## TlInS2 [R3m]
PET-OMAD-S (machine-learned potential) results
formation energy from the elements: -0.54 eV per atom

## W3Mo3Al2 [P-4m2]
PET-OMat-S (machine-learned potential) results
formation energy from the elements: 0.08 eV per atom

## Sc2RuNi [Fm-3m]
GGA-PBEsol results
formation energy from the elements: -0.55 eV per atom

## TaNb2V3Mn6 [Cmmm]
GGA-PBEsol results
remark: doubtful: it relaxed to a cell whose proportions differ from the given one's by over 8%
formation energy from the elements: -0.22 eV per atom